compound; symmetry; functional; remark; formation enthalpy [eV per atom]; experiment
trogtalite (CoSe₂); -; r²SCAN; -; -0.27; formation enthalpy -92.5 kJ/mol (298.15 K, from cell measurements at 343 to 431 K, electrochemical cell)
ScNbP; #62; optPBE-vdW; doubtful: it includes the strain energy of another functional's geometry; -1.04; -
Ni2BiSbP2; P21; HSE; doubtful: it includes the strain energy of another functional's geometry; -0.19; -
Co4AlSi3Ge4; I-42m; r²SCAN; -; -0.20; -